AlN(0001) fully covered by NH2 and NH3 in a 3:1 ratio, one per top Al site, reaction N-H* + HfCp(NMe2)3 → N-Hf(NMe2)3* + CpH (HfCp(NMe2)3 = (cyclopentadienyl)tris(dimethylamido)hafnium), at a gas pressure of 10 Pa, in a 1.00 nm² simulation cell; transition-state theory on ωB97M-V//r²SCAN+rVV10 (remark: r2SCAN+rVV10 missed its lab check on sticking probabilities; a lower path may exist; other bonds change too; the polar slab has an unscreened field; with estimated vibrations); log10 of net reaction events per site per second at 150 °C, disregarding competing reactions -37.4; log10 of net reaction events per site per second at 250 °C, disregarding competing reactions -31.1; log10 of net reaction events per site per second at 350 °C, disregarding competing reactions -26.8; log10 of net reaction events per site per second at 450 °C, disregarding competing reactions -23.6
a-InGaZnO4 at a low density of 4.75 g/cm³, Ga atom (with a share of the trapped electrons; neighbours O at 1.87, 1.89 and 1.94 Å; nearest metal Ga at 2.42 Å; 3.14 Å from the defect) at interstitial H (charge -1; as a hydroxyl; nearest metals Ga at 2.4 Å, Zn at 2.6 Å, In at 2.6 Å, Ga at 3.0 Å and Ga at 3.1 Å); LAK ΔSCF on r²SCAN geometries (remark: not checked against measurements; a learned potential made the glass; metals trap two of the electrons, and in HSE06 such forms are almost never as stable as charge +1; includes a lasting rearrangement of the glass; without the cell's charged background, about 0.2 eV higher per unit of positive charge); core-electron binding energy shift ΔCEBE of Ga 2p from the Ga mean in the defect-free film -0.56 eV
gas-phase dissociation GeMe2Br2⁻ → GeMeBr2⁻ + CH3; ωB97M-V//ωB97X-D3(BJ) (remark: not checked against measurements); energy of dissociation at 0 K 1.22 eV
amorphous Hf2Si2O5N2, reaction Hf-N + HF → Hf-F + H-N of one molecule with one Hf-N bond, mean over 3 typical bonds; rev-vdW-DF2 on r²SCAN+rVV10 geometries (remark: the same calculation in r2SCAN+rVV10 missed its lab check on reaction energies; a learned potential made the glass; the search is unsure in glasses with a metal; many such bonds gave no path; at some sites the attacked bond doesn't fully break); Δ_rE relative to the infinitely separated molecule and glass, negative if exoergic -0.44 eV
V_O in amorphous In-Ga-O (In:Ga = 1:1 at. ratio), sample #8, 180 atoms; HSE06 + transition-state theory with r²SCAN prefactors (remark: a learned potential made the glass; not checked against measurements); activation energy E_a for diffusion of the defect with charge +2 between 100 and 400 °C 1.67 eV; log10 of the Arrhenius prefactor of the diffusivity in cm²/s for charge +2 between 100 and 400 °C -1.0
pristine W(110) surface, reaction BH3 → BH2* + H* (dissociative adsorption), periodic surface cell, 1.13 nm²; transition-state theory on RPBE//r²SCAN+rVV10 (remark: r2SCAN+rVV10 missed its lab check on barriers); log10 of the surface reaction rate constant in s⁻¹, starting from the adsorbed state, at 100 °C 10.1; log10 of the surface reaction rate constant in s⁻¹, starting from the adsorbed state, at 200 °C 10.9; log10 of the surface reaction rate constant in s⁻¹, starting from the adsorbed state, at 300 °C 11.4; log10 of the surface reaction rate constant in s⁻¹, starting from the adsorbed state, at 400 °C 11.8
the gas-phase dissociative electron attachment e⁻ + SnMe3(acac) → SnMe2(acac)⁻ (rearranged) + CH3, acac: acetylacetonato; PBE0-D3(BJ)//ωB97X-D3(BJ) (remark: not checked against measurements); 0 K thermochemical threshold energy 0.57 eV
Cu in Fm-3m, Co on Cu's site at the intrinsic stacking fault on (111); r²SCAN (remark: not checked against measurements); segregation energy at the site closest to the fault plane (negative = bound) 0.105 eV; E_seg at the most stable site near the fault, negative for binding -0.002 eV
gas-phase reaction Al(EtCp)Cl2 → Al(CH3)Cl2 + cyclo[C(CH2)CHCHCHCH]; transition-state theory on ωB97M(2)//PBE0-D3(BJ) with Lindemann falloff (remark: the same calculation in ωB97M-V missed its lab check on main-group rates; a bond opens before this saddle, over an unknown barrier); log k upper limit (base 10, k in s⁻¹) at 300 °C and 100 Pa N2 -6.9
BaAg2 in P6/mmm, No. 191, structure optimized with r2SCAN; PBEsol + Boltzmann transport with a constant relaxation time (remark: the same calculation in r2SCAN missed its lab check on Hall coefficients for a constant mean free path); ordinary low-field Hall coefficient R_H for B ∥ a at 295 K (negative for electrons) -4.31 ×10⁻¹⁰ m³/C; low-field ordinary Hall coeff. (295 K, B ∥ c, n-type negative) -5.42 ×10⁻¹⁰ m³/C; 295 K ordinary Hall coeff. (low field, avg. over directions, − for electrons, + for holes) -4.68 ×10⁻¹⁰ m³/C
Ca and Nb co-doped wurtzite GaN (33.3% and 16.7% of cation sites, respectively), no applied stress, one SQS realization with cell contents Ga24Ca16Nb8N48; HSE (remark: the same calculation in r2SCAN+rVV10 missed its lab check); optical dielectric constant normal to the c-axis 5.48; high-frequency dielectric constant parallel to the c axis 5.41
amorphous AlOF, reaction Al(PMe3)2* + 3 F* → Al vacancy + AlF3(PMe3)2(g) at a top Al atom (originally bonded to 4 F and 2 O), in a rebuilt form of the surface, 1.39 nm² cell; RPBE//r²SCAN+rVV10 (remark: not checked against measurements; a state may be metastable; one site of one small amorphous model); desorption energy of the volatile etch product 0.84 eV
amorphous In-Ga-Zn oxide (In:Ga:Zn = 3:1:2), O atom (bonded to 1 In, 1 Ga and 1 Zn; 3.66 Å from the defect) at interstitial H (charge -1; as a hydroxyl; nearest metals Zn at 2.5 Å, Ga at 2.9 Å, In at 2.9 Å, Ga at 2.9 Å and In at 3.0 Å); LAK on r²SCAN geometries (remark: such values missed their lab check; a learned potential made the glass; it may ionize in a larger cell; metals trap two of the electrons, and in HSE06 such forms are almost never as stable as charge +1); ¹⁷O quadrupolar coupling constant C_Q 5.17 MHz
Sn in place of one Ir atom in the top plane of the Ir(100) surface; rev-vdW-DF2 (remark: this method missed its lab check on pure metals; the real surface reconstructs, unlike this one); energy change on replacing one iridium atom with tin (source: solid α-tin, sink: solid iridium) -1.83 eV; segregation energy relative to the equivalent site 3.8 Å below the surface (negative if this site is favored) -2.53 eV
gas-phase ion-pair formation e⁻ + Nb(NtBu)(NEt2)3 → Nb(NEt2)3⁺ (rearranged) + NtBu⁻ + e⁻; PBE0-D3(BJ)//ωB97X-D3(BJ) (remark: not checked against measurements); 0 K thermochemical threshold energy 10.09 eV
protolytic elimination of HF from TiF4 + HCOOH to form Ti(HCOO)F3 in the gas phase; transition-state theory with Eckart tunneling on PBE0-D3(BJ)//ωB97X-D3(BJ) (remark: the same calculation in ωB97M-V missed its lab check on rates); log₁₀ of the rate coefficient in cm³ molecule⁻¹ s⁻¹ at 100 °C in the high-pressure limit -18.7; log₁₀ of the rate coefficient in cm³ molecule⁻¹ s⁻¹ at 200 °C in the high-pressure limit -17.6; log₁₀ of the rate coefficient in cm³ molecule⁻¹ s⁻¹ at 300 °C in the high-pressure limit -16.9; log₁₀ of the rate coefficient in cm³ molecule⁻¹ s⁻¹ at 400 °C in the high-pressure limit -16.3
clean cobalt (0001) surface, reaction Ru(tmm)(CO)3 → Ru(tmm)(CO)2* + CO* (Ru(tmm)(CO)3 = tricarbonyl(trimethylenemethane)ruthenium) at a full inhibitor layer of (dimethylamino)trimethylsilane (bound by SiMe3(NMe2) → SiC5H14N* + ½ H2; 2.0 per nm²), simulation cell cross-section 1.47 nm²; r²SCAN+rVV10 (remark: the inhibitors move aside, over an unknown barrier); d(Ru–C) of the reacting pair at the TS 2.89 Å; d(Ru–Co) of the reacting pair at the TS 2.73 Å; d(C–Co) of the reacting pair at the TS 2.77 Å
bare Ru(0001), MoO2Cl2 adsorbed, 1.01 nm² cell; transition-state theory on optB88-vdW//r²SCAN+rVV10 (remark: not checked against measurements; the adsorbed molecule has a nearly broken bond); Arrhenius activation energy of molecular desorption at 250 °C 2.89 eV; log10 of the molecular desorption rate constant in s⁻¹ at 150 °C -16.6; log10 of the molecular desorption rate constant in s⁻¹ at 250 °C -10.0; log10 of the molecular desorption rate constant in s⁻¹ at 350 °C -5.5; log10 of the molecular desorption rate constant in s⁻¹ at 450 °C -2.4
gaseous Ni(dmap), name: (1-dimethylamino-2-propoxo)nickel; B2GP-PLYP-D3(BJ)//ωB97X-D3(BJ) (remark: not checked against measurements; spin-contaminated; an electronic state is unsure); vertical ionization energy 6.03 eV; adiabatic ionization energy (AIE) 5.81 eV; vertical electron affinity (VEA) 0.27 eV
baddeleyite (zirconium oxide), complex formed by an aluminum atom occupying a zirconium lattice site and a carbon atom occupying an oxygen lattice site, q = +3, 3-coordinate O site, point group C1; RPBE at r²SCAN's lattice; average distance between the defect C atom and 2 neighboring O atoms 1.297 Å; average distance between the defect Al atom and 2 neighboring O atoms 1.853 Å
hydrogen interstitial close to the amorphous SiO2/amorphous InGaZnO4 interface, amorphous InGaZnO4 layer, 3.5 Å away from interface 1, bonded to 1 oxygen when the charge is +1 and to 1 gallium when it is -1; HSE (remark: one site in one model; shallow levels aren't counted); stable charge state across the a-InGaZnO4 band gap 1 e
H-passivated Si(100)-2×1 with each dimer atom bonded to one H, reaction SiHCl3 → SiHCl2* + Cl* (opening one of the surface's Si-Si bonds), at a gas pressure of 10 Pa, in a 1.18 nm² simulation cell; transition-state theory on rev-vdW-DF2//r²SCAN+rVV10 (remark: this method missed its lab check on sticking probabilities; a lower path may exist; with estimated vibrations); log10 of the first-order rate constant for reaction of the adsorbed species, in s⁻¹, at 250 °C -9.5
hafnium zirconate in Pc, No. 7, complex formed by a tantalum atom occupying a hafnium lattice site and interstitial hydrogen, polar orthorhombic phase, alternating Hf and Zr (001) layers, charge state 0, C1 symmetry; r²SCAN; H–Ta bond length at the defect 1.783 Å; total spin magnetic moment 0 μB
Cl on O's site in amorphous In-Ga-Zn oxide (In:Ga:Zn = 2:1:1), mean over sites; DD-PBE0 (remark: a learned potential made the glass; not checked against measurements; some of its traps are shallow in r2SCAN, and may ionise in a larger cell); E_CBM - E(1+/1-) -0.27 eV